Computed values

ZrC (zirconium carbide) (Fm3̄m), Nb impurity, chemical potentials bounded by the elemental phases or spontaneous vacancy formation, competing compounds not considered by r²SCAN (remark: this method missed its lab check; this route is in doubt) -> equilibrium activation energy for diffusion by the Zr vacancy mechanism, relative to its most stable site (Zr-rich limit) 12.51 eV, Q (V_Zr mechanism, equilibrium, C-rich, from the most stable site) 11.37 eV
ZrB2 (P6/mmm), dissolved Ge, rich limits set by the pure elements or spontaneous vacancies, ignoring other compounds by PBEsol on r²SCAN geometries (remark: the same calculation in r2SCAN missed its lab check; may not be converged with the cell's size; this route is in doubt) -> equilibrium activation energy for diffusion by the Zr vacancy mechanism, relative to its most stable site (Zr-rich limit) 14.38 eV, Q (V_Zr mechanism, equilibrium, B-rich, from the most stable site) 6.43 eV